First-principles data

compound; symmetry; case; method; remark; result
ZnZr2Mg2; -; film with its surfaces parallel to the (001) planes, roughly 10 angstroms thick, using the ordered phase's crystallographic axes, outermost magnesium atoms replaced by cadmium; HSE; -; workfunction 3.43 eV
Zr3Ba4O10; I4/mmm; calcium-on-barium substitution (9-fold site), 1 of 8 replaced; r²SCAN; -; "computed width of the largest electronic gap close to EF 3.746 eV; computed gap between the highest occupied and lowest unoccupied levels 3.746 eV"
Y2CaO2(100); I4/mmm; 7.8 Å thick film; GGA-PBEsol; -; surface energy per unit area 0.79 J/m2
Mo2WGe4Si2(010); Fmm2; 12.1 Å thick film; HSE; -; computed bandgap 0.00 eV
WVTi3C5; R3m; neutral titanium vacancy defect (site 3 of 3), periodic cell with 40 atoms; HSE; doubtful: the average over energy may be far from the value at the Fermi level itself, and can even change the other way; density of states within about 0.4 eV of the Fermi energy 0.200 states/eV per atom
CaPd4Zn2; I4/mmm; -; N12; -; density of states within about 0.4 eV of the Fermi energy 0.372 states/eV per atom
A15 RhNb3; -; -; HISS; -; density of states within about 0.4 eV of the Fermi energy 0.487 states/eV per atom
ordered In0.6Ga0.4As; C2; -; MACE-MPA-0 (machine-learned potential); -; lowest q = 0 optical phonon frequency ν_opt (minus sign if imaginary) 64.34 cm⁻¹